Formula	Space group	Case	Theory	Result
VNbC2	P-6m2	on the lattice of TaNbC2	rMS-RPBEl	D(E) averaged from about 0.2 eV below to about 0.2 eV above E_F 0.651 states/eV per atom; mean Fermi velocity ⟨v_F⟩ 4.015 10⁵ m/s
tetragonal InZnAgTa	No. 99	-	HISS	D(E) averaged from about 0.2 eV below to about 0.2 eV above E_F 0.258 states/eV per atom; mean Fermi velocity ⟨v_F⟩ 6.638 10⁵ m/s
orthorhombic AuNb	No. 51	with the lattice vectors of NbPt	r²SCAN	D(E) averaged from about 0.2 eV below to about 0.2 eV above E_F 0.625 states/eV per atom; mean Fermi velocity ⟨v_F⟩ 5.034 10⁵ m/s; ħω_p (directional average) 5.463 eV; directionally averaged resistivity–mean free path product 9.643 10⁻¹⁶ Ω m²
orthorhombic Ge₃Pb₃C₂	No. 25	-	HISS	D(E) averaged from about 0.2 eV below to about 0.2 eV above E_F 0.184 states/eV per atom
TaCuNi	P63/mmc	on the lattice of TaIrNi	PBEsol	D(E) averaged from about 0.2 eV below to about 0.2 eV above E_F 0.728 states/eV per atom; largest atomic spin magnetic moment 0.000 μ_B; ħω_p (directional average) 4.585 eV; ω_p (basal plane) 3.710 eV; ω_p ∥ c 5.961 eV; directionally averaged resistivity–mean free path product 9.542 10⁻¹⁶ Ω m²
cubic CuNiScMg	No. 216	-	HLE17	D(E) averaged from about 0.2 eV below to about 0.2 eV above E_F 0.768 states/eV per atom; mean Fermi velocity ⟨v_F⟩ 4.454 10⁵ m/s
Ta4TiCN4	P3m1	-	PBEsol	D(E) averaged from about 0.2 eV below to about 0.2 eV above E_F 0.382 states/eV per atom; near-E_F spin polarization 4.33 %; G_Hill 202.1 GPa; Young's modulus (Voigt–Reuss–Hill average) 502.9 GPa; C11 613.8 GPa; C12 196.0 GPa
LaAuAs	P63/mmc	-	WC	D(E) averaged from about 0.2 eV below to about 0.2 eV above E_F 0.860 states/eV per atom
MgIr2In	Fm-3m	-	HSE06	D(E) averaged from about 0.2 eV below to about 0.2 eV above E_F 0.220 states/eV per atom; mean Fermi velocity ⟨v_F⟩ 11.58 10⁵ m/s
InGeSb	R-3m	-	SG4	D(E) averaged from about 0.2 eV below to about 0.2 eV above E_F 0.194 states/eV per atom
monoclinic In₃MgBa₂	No. 8	under biaxial strain of -1.5% in the (001) plane	mBEEF	D(E) averaged from about 0.2 eV below to about 0.2 eV above E_F 0.481 states/eV per atom
tetragonal CuAg₄	No. 139	-	HSE12	D(E) averaged from about 0.2 eV below to about 0.2 eV above E_F 0.213 states/eV per atom